Computed values

[DFT-HSE06] BAs, Si migration by the vacancy mechanism, zinc-blende, on B's site, paired with a vacancy of B, charge -2 (remark: this method missed its lab check): 3D migration barrier = 3.80 eV
[HSE06 on a learned potential's paths] zinc-blende magnesium telluride, Te vacancy (V(Te)) diffusion, ion charge: -2, path: the easiest: diffusion barrier = 1.30 eV
[RPA+ on HSE06's orbitals] ordered zinc-blende In0.5Ga0.5As, diffusion of interstitial H, 1+ charge state (remark: The program warned of gap_may_close): migration energy Em parallel to [0 1 0] = 0.73 eV
[DFT-HSE06] zinc-blende ZnTe, diffusion of interstitial Be, 2+ charge state (remark: this method missed its lab check): 3D migration barrier = 0.82 eV
[DFT-HSE06] zinc-blende gallium(III) antimonide (F-43m), diffusion of interstitial Cu, 1+ charge state: 3D migration barrier = 0.12 eV
[RPA+ on HSE06's orbitals] rock-salt magnesium monoxide, O-vacancy-assisted migration of O-site N, 1- charge state (remark: this method missed its lab check): 3D migration barrier = 5.37 eV
[DFT-r2SCAN] orthorhombic disilicon dinitride oxide (Cmc21), diffusion of interstitial P, 1+ charge state: E_mig along [0 0 1] = 0.94 eV, activation barrier for migration along the (1 0 0) plane (upper bound) = 2.90 eV
[RPA+ on HSE06's orbitals] bixbyite diindium trioxide, diffusion of interstitial B, 3+ charge state (remark: this method missed its lab check): 3D migration barrier = 1.88 eV
[RPA+ on HSE06's orbitals] cuprite red copper oxide, diffusion of interstitial N, 1+ charge state, unpaired electrons: 2 (remark: In earlier runs, with structures that HSE06 relaxed itself, its barrier was 1.04 eV, so r2SCAN's may not suit this or the later methods; The program warned of lost_moment; this method missed its lab check): 3D migration barrier = 0.88 eV
[DFT-r2SCAN] zinc-blende ZnS (F-43m), diffusion of interstitial Mg, 2+ charge state: 3D migration barrier = 0.91 eV
[r²SCAN on a learned potential's paths] YFeCuSi2 (I-4m2), Si migration by the interstitial mechanism, path: the easiest: diffusion barrier = 0.56 eV
[DFT-r2SCAN] Ga2O3 (C2/m), Ca migration by the interstitial mechanism, β-phase, charge +2: E_mig along [0 1 0] = 0.65 eV, activation barrier for migration along the (2 0 -1) plane (upper bound) = 1.57 eV, 3D migration energy Em (upper bound) = 1.87 eV